Task: estimate the ensemble Monte Carlo (on r2SCAN's valleys corrected by HSE06) result for rhombohedral CdAlSbTe (space group R3m, No. 160) (bands: hse06, direction: fastest, kelvin: 300, field: 100, length: 50).
Answer: electron mobility along the field by Monte Carlo 1400 cm²/(V s)